First-principles data

Ba2AuCu in R3m, [1-100] axis strained uniaxially by +1.2% by HSE06 => calculated bandgap energy 0.00 eV
Cd2HgSe3 in Imm2 by DD-r2SCANH => calculated bandgap energy 1.03 eV
GaIn3N4 in Pmn2_1 by DSH => calculated bandgap energy 1.23 eV
K2NaSb in F-43m by HSEsol => calculated bandgap energy 1.21 eV
Ga2Al2P3As in P3m1, on the lattice of Ga2Al2P3Sb by r²SCAN => calculated bandgap energy 1.36 eV
KHg2GaSe4 in I-4 by M08-HX => calculated bandgap energy 2.98 eV
Ca2MgVO4 in Cmmm by HSE06 (remark: not the ground state) => calculated bandgap energy 2.71 eV
barium gallate (BaGa2O4) in I4_1/a by HISS+SOC => calculated bandgap energy 4.12 eV
V4Ni in C2/m, under biaxial strain of -1.5% in the (001) plane by r²SCAN => calculated bandgap energy 0.00 eV
Sr2BN2H in R-3m by M06-SX => calculated bandgap energy 4.14 eV
C2Cl4S2 in P2_1/c, at 1.5 GPa by GW (G0W0 from HSE06) => calculated bandgap energy 5.57 eV
Mg3ZnO4 in P4/nmm, -2.25% biaxial strain in the (001) plane by MVS => calculated bandgap energy 3.67 eV